1. CaGe2O5 [Pbam], K substituting for Ca, 1 in 4: HSE substitution energy 6.38 eV
2. tribarium tungstate (Ba3WO6) [C2/m], arsenic substituting for oxygen (3-fold site), site fraction 1/24: GGA-PBEsol substitution energy 5.26 eV